DFT results

formula & space group & case & method & remark & result \\
\hline
UOCl4 & I4/m & - & r2SCAN meta-GGA & - & incompressibility 15 GPa \\
monoclinic cobalt monogermanide (31$\bar{1}$) & - & NM calculation & RPBE & - & γ$_{surf}$ 1.18 J m-2 \\
CaGe2O5 & Pbam & - & HSE06 hybrid DFT & without LO-TO splitting & highest phonon wavenumber at q = 0 (without LO–TO splitting) 803 cm^-1 \\
orthorhombic GeOF$_{2}$ (100) & No. 62 & - & r²SCAN+rVV10 & - & E$_{vac}$ − E$_{VBM}$ 10.13 eV \\
Y3Pd3Ga8 & Immm & (112) surface & r2SCAN meta-GGA & - & γ$_{surf}$ 1.35 J m-2 \\
rhombohedral InW$_{8}$V & No. 160 & - & r2SCAN meta-GGA & - & incompressibility 267 GPa \\
NdMn$_6$Ge$_6$ & P6/mmm, #191 & - & r2SCAN meta-GGA & - & atomic volume 14.9 A^3/atom \\
trigonal gallium monoselenide & No. 164 & - & vdW-DF-cx & - & net magnetic moment μ 0.00 Bohr magnetons per atom \\